DFT results

single bismuth adatom on the clean (001) face of tetragonal W2N isostructural with β-Mo2N
functional: rev-vdW-DF2
remark: the surface is metastable, as it has a lower form
minimum adatom–N distance at the TS of the lowest-barrier hop: 2.74 Å
perpendicular height at the transition state for the most favourable hop, referenced to the clean surface's highest atom: 2.17 Å
q_Bader(TS), lowest-barrier hop: -0.08 e
absolute value of the Hirshfeld-projected spin moment on the adatom, easiest-hop TS: 0.00 μB

individual B atom on an uncovered ZrN(100) substrate
functional: r²SCAN+rVV10
remark: the program warned about an electronic state
minimum adatom–N distance at the TS of the lowest-barrier hop: 2.31 Å
perpendicular height at the transition state for the most favourable hop, referenced to the clean surface's highest atom: 1.56 Å
q_Bader(TS), lowest-barrier hop: -0.62 e
absolute value of the Hirshfeld-projected spin moment on the adatom, easiest-hop TS: 0.00 μB